Q: What does r2SCAN give for Mg2C3 [Pnnm]?
A: The thermal expansion at 300 K (a) is 3.3 ppm/K, the thermal expansion at 300 K (b) is 10.7 ppm/K and the thermal expansion at 300 K (c) is 9.8 ppm/K.

Task: estimate the r2SCAN result for V3B4 [Immm].
Answer: thermal expansion at 300 K (a) 4.0 ppm/K, thermal expansion at 300 K (b) 7.7 ppm/K and thermal expansion at 300 K (c) 4.4 ppm/K

Q: What does r2SCAN+rVV10 give for hexagonal Sb2Te [P-3m1, No. 164]?
A: The thermal expansion at 300 K (a) is 8.6 ppm/K, the thermal expansion at 300 K (b) is 8.6 ppm/K and the thermal expansion at 300 K (c) is 27.0 ppm/K.

Task: estimate the r2SCAN result for Cr3AlB4 [Pmmm].
Answer: thermal expansion at 300 K (a) 6.8 ppm/K, thermal expansion at 300 K (b) 5.7 ppm/K and thermal expansion at 300 K (c) 6.9 ppm/K

Task: estimate the r2SCAN result for scheelite-type HfGeO4.
Answer: thermal expansion at 300 K (a) 3.4 ppm/K, thermal expansion at 300 K (b) 3.4 ppm/K and thermal expansion at 300 K (c) 7.2 ppm/K

Q: What does r2SCAN give for theta-CuAl2 [I4/mcm, No. 140]?
A: The thermal expansion at 300 K (a) is 13.3 ppm/K, the thermal expansion at 300 K (b) is 13.3 ppm/K and the thermal expansion at 300 K (c) is 17.5 ppm/K.
In the lab, it shows a linear thermal expansion coefficient of 16.1 10⁻⁶/K.

Task: estimate the r2SCAN result for tetragonal LaFe2P2 [I4/mmm, No. 139].
Answer: thermal expansion at 300 K (a) 13.5 ppm/K, thermal expansion at 300 K (b) 13.5 ppm/K and thermal expansion at 300 K (c) 6.2 ppm/K

Q: What does r2SCAN give for tetragonal Cu2GaAlS4 [I-4, No. 82]?
A: The thermal expansion at 300 K (a) is 10.4 ppm/K, the thermal expansion at 300 K (b) is 10.4 ppm/K and the thermal expansion at 300 K (c) is 5.8 ppm/K.